ScAl3N4 [P3m1], at 4 GPa by TPSS -> calculated smallest direct gap 3.145 eV
Zr2Pt3Se10 [P-3m1] by r2SCAN (remark: doubtful: it includes the strain energy of another functional's geometry) -> energy of formation -0.88 eV per atom